Computed values

| Crystal | Case | Method | Remark | Result |
|---|---|---|---|---|
| metathesis reaction RuH2(O)F2 + SiH4 → RuH3(O)F + SiH3F in the gas phase | - | transition-state theory with Eckart tunneling on r²SCAN-D4//ωB97X-D3(BJ) | not checked against measurements; a species has a lower, rearranged form | decadic logarithm of the reaction rate constant in cm³ per molecule per second at 100 °C in the high-pressure limit -16.4; decadic logarithm of the reaction rate constant in cm³ per molecule per second at 200 °C in the high-pressure limit -15.8; decadic logarithm of the reaction rate constant in cm³ per molecule per second at 300 °C in the high-pressure limit -15.3; decadic logarithm of the reaction rate constant in cm³ per molecule per second at 400 °C in the high-pressure limit -15.0 |
| B(CH3)3 + GeH2 → CH3B(CH3)GeH2CH3 (insertion, gas phase) | - | transition-state theory with Eckart tunneling on CCSD(T)//ωB97X-D3(BJ) | the same calculation in ωB97M-V missed its lab check on rates; overstated, as the saddle lies below the reactants; may be far slower at low pressure; its basis overbinds saddles with such heavy atoms, so the barrier is probably too low | decadic logarithm of the reaction rate constant in cm³ per molecule per second at 100 °C in the high-pressure limit -9.4; decadic logarithm of the reaction rate constant in cm³ per molecule per second at 200 °C in the high-pressure limit -9.4; decadic logarithm of the reaction rate constant in cm³ per molecule per second at 300 °C in the high-pressure limit -9.8; decadic logarithm of the reaction rate constant in cm³ per molecule per second at 400 °C in the high-pressure limit -10.2 |
| O-atom transfer Ru(CO)3(g) + N2O(g) → RuO(CO)3(g) + N2(g) | - | transition-state theory with Eckart tunneling on PW6B95-D3(BJ)//ωB97X-D3(BJ) | the same calculation in ωB97M-V missed its lab check on rates; spin-contaminated; overstated, as the saddle lies below the reactants; a far lower saddle may exist | decadic logarithm of the reaction rate constant in cm³ per molecule per second at 100 °C in the high-pressure limit -15.6; decadic logarithm of the reaction rate constant in cm³ per molecule per second at 200 °C in the high-pressure limit -15.2; decadic logarithm of the reaction rate constant in cm³ per molecule per second at 300 °C in the high-pressure limit -14.9; decadic logarithm of the reaction rate constant in cm³ per molecule per second at 400 °C in the high-pressure limit -14.7 |
| gas-phase ligand exchange W((CH3)3CN)2(N(CH3)2)2 + SiH2Cl2 → W((CH3)3CN)2(N(CH3)2)Cl + SiH2ClN(CH3)2 | - | transition-state theory with Eckart tunneling on PW6B95-D3(BJ)//ωB97X-D3(BJ) | not checked against measurements; overstated, as the saddle lies below the reactants | decadic logarithm of the reaction rate constant in cm³ per molecule per second at 100 °C in the high-pressure limit -17.4; decadic logarithm of the reaction rate constant in cm³ per molecule per second at 200 °C in the high-pressure limit -17.4; decadic logarithm of the reaction rate constant in cm³ per molecule per second at 300 °C in the high-pressure limit -17.3; decadic logarithm of the reaction rate constant in cm³ per molecule per second at 400 °C in the high-pressure limit -17.2 |
| gas-phase oxidative addition of CH3OH to MoI4 to form MoH(CH3O)I4 | - | transition-state theory with Eckart tunneling on r²SCAN-D4//ωB97X-D3(BJ) | the same calculation in ωB97M-V missed its lab check on rates; spin-contaminated; needs a change of spin, so may be far slower; may be far slower at low pressure; a path in another spin may be far faster | base-10 logarithm of the bimolecular rate constant in cm³ molecule⁻¹ s⁻¹ for the singlet path at 100 °C in the high-pressure limit -35.7; base-10 logarithm of the bimolecular rate constant in cm³ molecule⁻¹ s⁻¹ for the singlet path at 200 °C in the high-pressure limit -31.1; base-10 logarithm of the bimolecular rate constant in cm³ molecule⁻¹ s⁻¹ for the singlet path at 300 °C in the high-pressure limit -27.9; base-10 logarithm of the bimolecular rate constant in cm³ molecule⁻¹ s⁻¹ for the singlet path at 400 °C in the high-pressure limit -25.7 |
| the gas-phase protolysis WHCp2Cl + HCl → WCp2Cl2 + H2 | - | transition-state theory with Eckart tunneling on PW6B95-D3(BJ)//ωB97X-D3(BJ) | the same calculation in ωB97M-V missed its lab check on rates | decadic logarithm of the reaction rate constant in cm³ per molecule per second at 100 °C in the high-pressure limit -31.1; decadic logarithm of the reaction rate constant in cm³ per molecule per second at 200 °C in the high-pressure limit -27.2; decadic logarithm of the reaction rate constant in cm³ per molecule per second at 300 °C in the high-pressure limit -24.6; decadic logarithm of the reaction rate constant in cm³ per molecule per second at 400 °C in the high-pressure limit -22.8 |
| gas-phase reaction NiCl2 + HI → NiClI + HCl | - | transition-state theory with Eckart tunneling on ωB97M-V//ωB97X-D3(BJ) | this method missed its lab check on rates; overstated, as the saddle lies below the reactants | decadic logarithm of the reaction rate constant in cm³ per molecule per second at 100 °C in the high-pressure limit -9.9; decadic logarithm of the reaction rate constant in cm³ per molecule per second at 200 °C in the high-pressure limit -10.2; decadic logarithm of the reaction rate constant in cm³ per molecule per second at 300 °C in the high-pressure limit -10.4; decadic logarithm of the reaction rate constant in cm³ per molecule per second at 400 °C in the high-pressure limit -10.5 |
| gas-phase reaction SiCl(CH3)(OH)2 + H2O → SiCl(OH)3 + CH4 | - | transition-state theory with Eckart tunneling on PBE0-D3(BJ)//ωB97X-D3(BJ) | the same calculation in ωB97M-V missed its lab check on rates; a lower saddle may exist | decadic logarithm of the reaction rate constant in cm³ per molecule per second at 100 °C in the high-pressure limit -35.6; decadic logarithm of the reaction rate constant in cm³ per molecule per second at 200 °C in the high-pressure limit -31.3; decadic logarithm of the reaction rate constant in cm³ per molecule per second at 300 °C in the high-pressure limit -28.5; decadic logarithm of the reaction rate constant in cm³ per molecule per second at 400 °C in the high-pressure limit -26.4 |
| metathesis reaction Nb(CH3)3Cl2 + BH3 → NbH(CH3)2Cl2 + BH2CH3 in the gas phase | - | transition-state theory with Eckart tunneling on ωB97M-V//ωB97X-D3(BJ) | not checked against measurements; part of the path wasn't followed, so the barrier may be higher | decadic logarithm of the reaction rate constant in cm³ per molecule per second at 100 °C in the high-pressure limit -16.4; decadic logarithm of the reaction rate constant in cm³ per molecule per second at 200 °C in the high-pressure limit -15.6; decadic logarithm of the reaction rate constant in cm³ per molecule per second at 300 °C in the high-pressure limit -15.0; decadic logarithm of the reaction rate constant in cm³ per molecule per second at 400 °C in the high-pressure limit -14.6 |
| the gas-phase silylation RuCl4 + SiH2Cl2 → Ru(SiHCl2)Cl3 + HCl | - | transition-state theory with Eckart tunneling on r²SCAN-D4//ωB97X-D3(BJ) | not checked against measurements; a ground state's spin is unsure; part of the path wasn't followed, so the barrier may be higher; needs a change of spin, so may be far slower; a path in another spin may be far faster | base-10 logarithm of the bimolecular rate constant in cm³ molecule⁻¹ s⁻¹ for the singlet path at 100 °C in the high-pressure limit -23.9; base-10 logarithm of the bimolecular rate constant in cm³ molecule⁻¹ s⁻¹ for the singlet path at 200 °C in the high-pressure limit -21.8; base-10 logarithm of the bimolecular rate constant in cm³ molecule⁻¹ s⁻¹ for the singlet path at 300 °C in the high-pressure limit -20.5; base-10 logarithm of the bimolecular rate constant in cm³ molecule⁻¹ s⁻¹ for the singlet path at 400 °C in the high-pressure limit -19.5 |
| the gas-phase protolysis Ru(Me-amd)2(CO)2 + HCOOH → Ru(Me-amd)(HCOO)(CO)2 + HMe-amd | HMe-amd: N,N'-dimethylacetamidine, Me-amd: N,N'-dimethylacetamidinate | transition-state theory with Eckart tunneling on ωB97M-V//ωB97X-D3(BJ) | this method missed its lab check on rates | decadic logarithm of the reaction rate constant in cm³ per molecule per second at 100 °C in the high-pressure limit -17.6; decadic logarithm of the reaction rate constant in cm³ per molecule per second at 200 °C in the high-pressure limit -17.1; decadic logarithm of the reaction rate constant in cm³ per molecule per second at 300 °C in the high-pressure limit -16.7; decadic logarithm of the reaction rate constant in cm³ per molecule per second at 400 °C in the high-pressure limit -16.5 |
| metathesis reaction Al(CH3)2Cl + SiH2I2 → Al(CH3)ClI + SiH2ICH3 in the gas phase | - | transition-state theory with Eckart tunneling on r²SCAN-D4//ωB97X-D3(BJ) | not checked against measurements | decadic logarithm of the reaction rate constant in cm³ per molecule per second at 100 °C in the high-pressure limit -27.0; decadic logarithm of the reaction rate constant in cm³ per molecule per second at 200 °C in the high-pressure limit -24.6; decadic logarithm of the reaction rate constant in cm³ per molecule per second at 300 °C in the high-pressure limit -23.0; decadic logarithm of the reaction rate constant in cm³ per molecule per second at 400 °C in the high-pressure limit -21.9 |